| formula | symmetry | system | functional | calculated energy gap [eV] | observed |
|---|---|---|---|---|---|
| Ta3Pb3SeS5 | P31m, trigonal | - | LDA | 0.0 | - |
| BAs | Fmm2, orthorhombic | two-dimensional structure, 1 layer | LDA | 0.8 | bulk BAs (F-43m): band gap = 1.8 eV (approximate value) |
| Te5Se | C2 | (100) surface, 5.9 Å film | HSE06 | 0.6 | - |
| CsRbSb2O6 | Fm-3m | - | HSE06 | 0.0 | - |
| Hf2TiCN2 | I4mm, tetragonal | - | PBE | 0.0 | - |
| AlAs | - | (110) thin film, about 14 Å thick | PBE0@PBE | 2.1 | - |
| V3RuCo2Si3(100) surface | Imm2, orthorhombic | 5.8 Å film | PBEsol | 0.0 | - |
| MgO | - | (110) thin film, about 10 Å thick | HSE06 | 3.4 | - |